First-principles data

TlCaUBr₆ (P-31c) was studied in r2SCAN+U, where its splitting between the top valence band and the next same-spin band equals 0.00 eV and its energy separation between the spin-up and spin-down valence-band maxima equals 1.82 eV.
YCu₄Au₃O₁₂ (Im-3) was studied in DFT-r2SCAN, where its splitting between the top valence band and the next same-spin band equals 0.00 eV.